{"formula": "dissociation of adsorbed CH₃ into CH₂* and H* on Si-terminated Mo₅Si₃(110)", "xc": "optB88-vdW//rev-vdW-DF2", "remark": "not checked against measurements", "reaction energy (each species adsorbed separately) [eV]": -0.02}
{"formula": "hydroxylated anatase TiO₂(001) with 4.7×10¹⁴ cm⁻² terminal OH groups", "case": "reaction O-Ti(OiPr)3* → O-Ti(OH)(OiPr)2* + MeCH=CH2 (alkene elimination; following O-H* + Ti(OiPr)4 → O-Ti(OiPr)3* + iPrOH; the grafted Ti is bonded to one O and one OH of the surface), 1.28 nm² simulation cell", "xc": "rev-vdW-DF2//r2SCAN+rVV10", "remark": "not checked against measurements", "reaction energy (to the separated products) [eV]": 1.13, "reaction energy (to the separated products, at the best site found) [eV]": 0.87, "reaction energy (to the adsorbed products, before desorption) [eV]": 0.62, "desorption energy of the gaseous product [eV]": 0.51}